Compound & Symmetry & System & Theory & Calculated band gap [eV] & lab value \\
\hline
ordered K$_{0.5}$Na$_{0.5}$ZnP & P4mm, no. 99 & fixed RbNaZn$_2$P$_2$ cell & r2SCAN+D3(BJ) & 1.00 & - \\
RbCdSbBr2Cl4 & C2 & - & HSE06 & 4.10 & - \\
strontium gallium aluminum sulfide (SrGaAlS$_4$) & P4/nbm, no. 125 & - & HSE06 & 3.72 & - \\
YHOSe & P2$_1$/m, no. 11 & biaxially strained by -4.5% in the (001) plane & WC & 1.69 & - \\
intermetallic Sr$_6$Cu$_2$AuBi$_3$ & Immm, no. 71 & fixed Ca$_6$Cu$_2$AuBi$_3$ cell & HSE06 & 0.19 & - \\
tetragonal AgGaS$_2$ & - & -1.2% uniaxial strain parallel to [110] & DD-r2SCANH & 2.60 & unstrained AgGaS2 (I-42d): band gap = 2.73 eV (direct) \\
In3Ga4As7 & R3m & - & HISS & 0.84 & - \\
CdHg4S3Te2 & R3m & on the lattice of MgHg4S3Te2 & r²SCAN & 0.00 & - \\